Computed values

- hexagonal antiperovskite Ba3SbN: r²SCANh cell volume per atom 33.3 Å³ per atom
- Ag2GaBSe4 (I-4): a fit to the RPA's screening (on r²SCAN's bands) inverse screening length 1.25 Å⁻¹
- Ba2O (#166): r²SCAN+rVV10 (remark: the magnetic order is undecided) net spin moment 0.08 Bohr magnetons per atom
- lithium trivanadate (#11): r²SCAN computed minimum direct energy gap 2.22 eV